{"compound": "KSr2NpCl8", "space_group": "Pmmm", "method": "r2SCAN+rVV10 shifted to the HSE06 gap", "photon energy at which the direct absorption coefficient reaches 1 μm⁻¹ [eV]": 4.99, "theoretical excess of the optical onset over the energy gap [eV]": 1.19, "photon energy at which the direct absorption coefficient reaches 10 μm⁻¹ [eV]": 5.36, "coefficient of direct absorption for 589 nm light [per μm]": 0.00, "ideal solar cell efficiency η (thickness L = 0.5 μm, direct absorption) [%]": 0.0}